First-principles data

According to ωB97M-V//ωB97X-D3(BJ), the gas-phase dissociative ionization e⁻ + BBr3(PMe3) → BBr3⁺ + PMe3 + 2 e⁻ (remark: not checked against measurements) has a thermochemical threshold at 0 K of 11.89 eV.

At the PBE0-D3(BJ)//ωB97X-D3(BJ) level, the gas-phase electron-impact dissociative ionization Ge(O)H + e⁻ → H⁺ + GeO + 2e⁻ (remark: not checked against measurements) shows a thermochemical threshold at 0 K of 14.38 eV.

According to ωB97M-V//ωB97X-D3(BJ), the gas-phase dissociative electron attachment e⁻ + InMe2(NH3) → InMe2⁻ + NH3 (remark: not checked against measurements) has a thermochemical threshold at 0 K of -0.73 eV.

According to B2GP-PLYP-D3(BJ)//ωB97X-D3(BJ), the gas-phase electron-impact dissociative ionization CFI₂ + e⁻ → F⁺ + CI₂ + 2e⁻ (remark: not checked against measurements) has a thermochemical threshold at 0 K of 21.65 eV.

According to CCSD(T)//ωB97X-D3(BJ), the gas-phase dissociative electron attachment e⁻ + nBuOH → CH3CH2CH2CH2O + H⁻ (parent molecule: 1-butanol) (remark: not checked against measurements) has a thermochemical threshold at 0 K of 3.71 eV.

According to ωB97M-V//ωB97X-D3(BJ), the gas-phase dissociative electron attachment e⁻ + Sn(O)Me → SnO⁻ + CH3 (remark: not checked against measurements) has a thermochemical threshold at 0 K of -0.02 eV.

At the CCSD(T)//ωB97X-D3(BJ) level, the gas-phase electron-impact dissociative ionization LaCl₃(AsH₃) + e⁻ → Cl⁺ + LaCl₂(AsH₃) + 2e⁻ (remark: not checked against measurements) shows a thermochemical threshold at 0 K of 18.42 eV.

At the r2SCAN-D4//ωB97X-D3(BJ) level, the gas-phase dissociative electron attachment e⁻ + Ti(NMe2)2(OH)2 → Ti(NMe2)2(OH)⁻ + OH (remark: not checked against measurements; a ground state's spin is unsure) shows a thermochemical threshold at 0 K of 4.91 eV.

According to CCSD(T)//ωB97X-D3(BJ), the gas-phase electron-impact dissociative ionization SOF₂ + e⁻ → O⁺ + SF₂ + 2e⁻ (remark: not checked against measurements) has a thermochemical threshold at 0 K of 18.99 eV.

According to r2SCAN-D4//ωB97X-D3(BJ), the gas-phase dissociative ionization e⁻ + GeEt2Cl2 → GeEtCl2 + C2H5⁺ + 2 e⁻ (remark: not checked against measurements) has a thermochemical threshold at 0 K of 11.18 eV.

According to CCSD(T)//ωB97X-D3(BJ), the gas-phase dissociative ionization e⁻ + SnMe3(OH) → SnMe2(OH)⁺ + CH3 + 2 e⁻ (remark: not checked against measurements) has a thermochemical threshold at 0 K of 9.60 eV.

At the PBE0-D3(BJ)//ωB97X-D3(BJ) level, the gas-phase reaction e + ZrCl₃(NC₄H₈) → ZrCl₃ + NC₄H₈⁺ + 2e with rearrangement of the cation (ligand: pyrrolidino) (remark: not checked against measurements) shows a thermochemical threshold at 0 K of 9.02 eV.

At the B2GP-PLYP-D3(BJ)//ωB97X-D3(BJ) level, the gas-phase dissociative electron attachment e⁻ + VBr3 → VBr2⁻ + Br (remark: not checked against measurements; an electronic state is unsure) shows a thermochemical threshold at 0 K of 1.02 eV.

According to PBE0-D3(BJ)//ωB97X-D3(BJ), the gas-phase ion-pair formation e⁻ + AlCpH → AlH⁺ + Cp⁻ + e⁻ (remark: not checked against measurements) has a thermochemical threshold at 0 K of 8.69 eV.

According to PBE0-D3(BJ)//ωB97X-D3(BJ), the gas-phase dissociative ionization e⁻ + tBuCHO → (CH3)3CCO + H⁺ + 2 e⁻ (parent molecule: 2,2-dimethylpropanal) has a thermochemical threshold at 0 K of 17.29 eV.

According to B2GP-PLYP-D3(BJ)//ωB97X-D3(BJ), the gas-phase dissociative electron attachment e⁻ + TeO2 → TeO⁻ + O (remark: not checked against measurements) has a thermochemical threshold at 0 K of 2.24 eV.

According to r2SCAN-D4//ωB97X-D3(BJ), the gas-phase ion-pair formation e⁻ + MnCp(OH) → MnCp⁺ + OH⁻ + e⁻ (remark: not checked against measurements) has a thermochemical threshold at 0 K of 9.28 eV.

At the ωB97M-V//ωB97X-D3(BJ) level, the gas-phase dissociative ionization e⁻ + Si(OH)2(OMe)2 → Si(OH)2(OMe) + OCH3⁺ (rearranged) + 2 e⁻ (remark: not checked against measurements) shows a thermochemical threshold at 0 K of 12.51 eV.

At the PBE0-D3(BJ)//ωB97X-D3(BJ) level, the gas-phase ion-pair formation e⁻ + SiH2(NHtBu) → SiH2⁻ + NHtBu⁺ (rearranged) + e⁻ (remark: not checked against measurements) shows a thermochemical threshold at 0 K of 7.04 eV.

According to r2SCAN-D4//ωB97X-D3(BJ), the gas-phase dissociative electron attachment e⁻ + As(iPr)Cl2 → As(iPr)Cl + Cl⁻ (remark: not checked against measurements) has a thermochemical threshold at 0 K of -0.23 eV.

According to PBE0-D3(BJ)//ωB97X-D3(BJ), the gas-phase dissociative electron attachment e⁻ + SnH3(NH2) → SnH3 + NH2⁻ (remark: not checked against measurements) has a thermochemical threshold at 0 K of 2.48 eV.

According to ωB97M-V//ωB97X-D3(BJ), the gas-phase dissociative ionization e⁻ + CrO2Cl2 → CrO2Cl + Cl⁺ + 2 e⁻ (remark: not checked against measurements; unsure, as CCSD(T) disagrees; the double hybrid and the other functionals disagree) has a thermochemical threshold at 0 K of 15.72 eV.

According to B2GP-PLYP-D3(BJ)//ωB97X-D3(BJ), the gas-phase dissociative electron attachment e⁻ + SiF2(NHMe) → SiF(NHMe) + F⁻ (remark: not checked against measurements) has a thermochemical threshold at 0 K of 1.14 eV.

At the PBE0-D3(BJ)//ωB97X-D3(BJ) level, the gas-phase electron-impact dissociative ionization InFCl + e⁻ → F⁺ + InCl + 2e⁻ (remark: not checked against measurements) shows a thermochemical threshold at 0 K of 20.09 eV.

According to r2SCAN-D4//ωB97X-D3(BJ), dissociative electron ionisation of an isolated CuHF molecule into CuF⁺, atomic hydrogen and 2 outgoing electrons (remark: not checked against measurements) has a thermochemical threshold at 0 K of 12.40 eV.

At the PBE0-D3(BJ)//ωB97X-D3(BJ) level, the gas-phase ion-pair formation e⁻ + ZnMe(OPh) → ZnMe⁺ + OPh⁻ + e⁻ (remark: not checked against measurements) shows a thermochemical threshold at 0 K of 8.18 eV.

According to r2SCAN-D4//ωB97X-D3(BJ), the gas-phase dissociative ionization e⁻ + OEt → HCHO + CH3⁺ + 2 e⁻ (parent molecule: ethoxyl radical) (remark: not checked against measurements; a structure keeps a stray imaginary mode) has a thermochemical threshold at 0 K of 10.78 eV.

According to PBE0-D3(BJ)//ωB97X-D3(BJ), the gas-phase dissociative ionization e⁻ + MoOClBr → MoOCl⁺ + Br + 2 e⁻ (remark: not checked against measurements) has a thermochemical threshold at 0 K of 12.12 eV.

At the B2GP-PLYP-D3(BJ)//ωB97X-D3(BJ) level, the FeBr(CO)₂⁻ + CO⁺ ion-pair channel of gas-phase FeBr(CO)₃ under electron impact (remark: not checked against measurements; the double hybrid and the other functionals disagree; a ground state's spin is unsure) shows a thermochemical threshold at 0 K of 13.55 eV.

According to PBE0-D3(BJ)//ωB97X-D3(BJ), the gas-phase electron-impact dissociative ionization InF₃(CO) + e⁻ → F⁺ + InF₂(CO) + 2e⁻ (remark: not checked against measurements) has a thermochemical threshold at 0 K of 21.86 eV.

According to r2SCAN-D4//ωB97X-D3(BJ), the electron-attachment-induced cleavage of vapor-phase C₂Cl₄ into neutral CCl₂CCl and the atomic chlorine anion (parent molecule: tetrachloroethylene) (remark: not checked against measurements) has a thermochemical threshold at 0 K of 0.08 eV.

According to r2SCAN-D4//ωB97X-D3(BJ), the gas-phase ion-pair formation e⁻ + TiCl2(NEtMe) → TiCl(NEtMe)⁺ + Cl⁻ + e⁻ (remark: not checked against measurements) has a thermochemical threshold at 0 K of 7.63 eV.